Calculated properties

With DFT-PBEsol, we obtain for the Mn-Fe-Co compound MnFeCo2 (No. 123) (compare: elements) a DFT energy gap at the PBEsol level of 0.00 eV.

Calculations on the Hg-Cd compound Hg2Cd (No. 139) (compare: elements) with DFT-PBEsol yield a DFT energy gap at the PBEsol level of 0.00 eV.

Calculations on BaOTeZn (No. 186) (compare: mixture) with DFT-PBEsol yield a DFT energy gap at the PBEsol level of 2.01 eV.